crystal & space group & case & functional & remark & result \\
\hline
Hf2Na3KO6 & No. 193 & - & r²SCAN & - & V/N 13.4 Å³/atom \\
ScRh2Sn2 & P4/nmm & - & r²SCAN & - & E_form -0.53 eV per atom \\
VAl2O5 & No. 15 & temperature: 300, grain: 50 & r2SCAN+U & without scattering by spins & phonon thermal conductivity κ_ph in the direction where it is highest, from the Boltzmann equation with r2SCAN+U at 300 K 15.86 W/(m·K); directionally averaged isotopically pure lattice thermal conductivity κ_lat at 300 K from the Boltzmann transport equation with r²SCAN+U 14.31 W/(m·K); lattice thermal conductivity along the a axis at 300 K from the Boltzmann transport equation with r2SCAN+U 13.37 W/(m·K); lattice contribution to the thermal conductivity along b at 300 K (Peierls–Boltzmann equation, r2SCAN with a Hubbard U correction) 13.77 W/(m·K); κ_L along c at 300 K (r2SCAN+U, phonon BTE) 15.15 W/(m·K) \\
Zr3InC2 & P63/mmc & - & r²SCAN & - & D_calc 6.86 g/cm^3; decomposition energy (negative if stable) -14 meV/atom; E_coh per atom 6.70 eV per atom; N(E_F) 0.25 per eV per atom \\
InNiSb & No. 216 & - & r2SCAN+rVV10 & - & ratio of the second-largest to the largest principal plasma energy 1; solar absorptivity of a planar surface 43 %; T_vis (daylight, 10 nm thick film) 14 %; localised surface plasmon Q factor (−ε_1/ε_2) for 633 nm light 0.00; reflectance at 633 nm 61 %; absolute reflectance anisotropy between polarizations at 633 nm 0 points \\
MnCuO2 & No. 12 & - & Boltzmann equation in r2SCAN+U & without scattering by spins & ratio of κ_ph along the most conductive direction to that along the least conductive (300 K, Boltzmann equation, r²SCAN+U) 3.05; lowest directional κ_L at 300 K (r2SCAN+U, phonon BTE) 10.23 W/(m·K); average lattice thermal conductivity at 300 K (r2SCAN+U) 23.4 W/(m·K) \\
Nb2Hg2O7 pyrochlore & - & gap: HSE06, wavelength: 589, thickness: 500 & r2SCAN with independent particles and HSE06's gap, at 589 nm & - & real part of the refractive index at 589 nm (provided the direct gap exceeds the photon energy) 2.57; birefringence at 589 nm (if below the direct band gap) 0.000 \\
Ca2C & No. 123 & - & r²SCAN & - & minimum over directions of the phonon-limited resistivity ρ at 300 K (r2SCAN, with SOC correction if any) 22.82 micro-ohm cm \\
LiBC & No. 194 & - & HSE06 & - & E_form -0.41 eV per atom \\
SnCu2TeS2 & No. 44 & - & r²SCAN & - & κ_L along the highest-κ direction at 300 K (r2SCAN, BTE) 5.55 W/(m·K) \\
(2-1-13)-oriented Ca3GeN3 surface & No. 148 & - & r²SCAN & - & surface formation energy 1.12 J/m² \\
Ta2ZrC3 & No. 164 & - & r²SCAN & - & width of the energy window where the principal components of Re ε differ in sign 0.00 eV; metric chroma (C*) 24; L* value 66; a* (CIE 1976 L*a*b*) 19; b* 15; lowest principal plasma energy 6.28 eV \\
(110)-oriented Sn5Sr3O12 surface & No. 230 & - & r²SCAN & perhaps lowered by a distortion & surface formation energy 0.43 J/m² \\
ScBiTe2 & No. 166 & - & r2SCAN+rVV10 & - & magnetic moment 0.00 Bohr magnetons per atom \\
Bi4Tl7Cs3 & No. 12 & - & r2SCAN+rVV10 & - & bulk modulus 25 GPa \\
Mg5SeS4 & R-3m & temperature: 300 & Boltzmann equation in r2SCAN & - & lattice thermal conductivity (κ_xx + κ_yy + κ_zz)/3 at 300 K (r2SCAN, BTE) 6.19 W/(m·K); κ_lat along the lowest-conductivity axis (T = 300 K, BTE, r²SCAN) 4.90 W/(m·K); anisotropy factor κ_lat(max)/κ_lat(min) at T = 300 K from the BTE with the r2SCAN meta-GGA 1.39; average frequency-normalised phonon broadening at 300 K at the r2SCAN level 1.7 %; r2SCAN coherence fraction κ_C/(κ_P + κ_C) at 300 K 8.15 % \\
NaCu2PSe4 & I-42m & - & r²SCAN & - & magnetic moment 0.00 Bohr magnetons per atom \\
Al3BN4 & No. 8 & - & DD-RSH-CAM & - & theoretical band-gap energy 6.05 eV \\
CoAs2O6 & No. 162 & - & r²SCAN & - & magnetic moment 0.00 Bohr magnetons per atom \\
MgSb2Te4 & No. 166 & - & r2SCAN+rVV10, averaged at 300 K & - & avg. m_h* 0.44 m₀ \\
Cd3Se2S & No. 36 & - & r²SCAN & - & ε_∞ 6.05; minimum optical phonon frequency at q = 0 36 cm⁻¹; highest zone-centre vibrational frequency including the LO shift 285 cm⁻¹; average polar-mode frequency ⟨ω⟩ 177 cm⁻¹ \\
Hf3Si2 & No. 127 & - & optB86b-vdW & - & E_form -0.80 eV per atom \\
OsSc4Cl4 & No. 15 & - & r²SCAN & - & V/N 21.9 Å³/atom \\
(0001)-oriented 1T-NbTe2 surface & - & - & r2SCAN+rVV10 & - & work function φ 4.77 eV \\